orthorhombic CaRh2B2 in Fddd, #70 / GGA-PBE / shear modulus: 53 GPa / elastic modulus: 143 GPa
monoclinic Cd3(AsO4)2 (cadmium arsenate) in C2, #5 / r²SCAN / shear modulus: 31 GPa / elastic modulus: 84 GPa
hexagonal Ti2MoB6 in P6/mmm, #191 / r²SCAN / shear modulus: 241 GPa / elastic modulus: 562 GPa
monoclinic TiNbS2 in P2_1/m, #11 / r²SCAN / shear modulus: 80 GPa / elastic modulus: 201 GPa
GdO in Fm-3m / r²SCAN / shear modulus: 84 GPa / elastic modulus: 212 GPa
orthorhombic CaAuGa in Pnma, #62 / r²SCAN / shear modulus: 29.6 GPa / elastic modulus: 78 GPa
trigonal EuGe2 (europium digermanide) in P-3m1, #164 / r²SCAN / shear modulus: 27 GPa / elastic modulus: 70 GPa
MgZn2-type KPb2 / r²SCAN / shear modulus: 11 GPa / elastic modulus: 28 GPa
orthorhombic VRe5B3 in Fmm2, #42 / r²SCAN / shear modulus: 179 GPa / elastic modulus: 465 GPa
orthorhombic Li3AlN2 (lithium aluminum nitride) in Ibam, #72 / r²SCAN / shear modulus: 75 GPa / elastic modulus: 178 GPa
tetragonal Ti2Cu2In in P4/mbm, #127, no spin / r²SCAN / shear modulus: 69 GPa / elastic modulus: 177 GPa
VReO6 in Pc / r2SCAN+rVV10 / shear modulus: 51 GPa / elastic modulus: 114 GPa
α-lithium orthoborate / r2SCAN+rVV10 / shear modulus: 46 GPa
Y3Au7In2 in I4/mmm / r²SCAN / shear modulus: 18 GPa / elastic modulus: 51 GPa
rhombohedral Rb2Zr(BO3)2 in R-3m, #166 / r²SCAN / shear modulus: 40 GPa / elastic modulus: 101 GPa
rhombohedral CsBaAu3Sb2 in R-3m, #166 / r2SCAN+rVV10 / shear modulus: 11 GPa / elastic modulus: 29 GPa
tetragonal Re2BeSi3 in I4/mmm, #139 / r²SCAN / shear modulus: 207 GPa / elastic modulus: 486 GPa
orthorhombic TiB4 in Immm, #71 / GGA-PBE / shear modulus: 189 GPa / elastic modulus: 442 GPa
tetragonal YCrO4 (yttrium chromate(V)) in I4_1/amd, #141 / r2SCAN+U / shear modulus: 50 GPa / elastic modulus: 134 GPa
rhombohedral NaReO3 in R-3c, #167 / r²SCAN / shear modulus: 89 GPa / elastic modulus: 225 GPa
hexagonal Sr2PtCu3 in P6/mmm, #191 / r²SCAN / shear modulus: 27 GPa / elastic modulus: 70 GPa
monoclinic Ta3ReS6 in Pm, #6 / r²SCAN / shear modulus: 60 GPa / elastic modulus: 152 GPa
Sc2Ni3Si5 in Ibam / r²SCAN / shear modulus: 68.8 GPa / elastic modulus: 179 GPa
hexagonal ScTi2B6 in P6/mmm, #191 / GGA-PBE / shear modulus: 241 GPa / elastic modulus: 536 GPa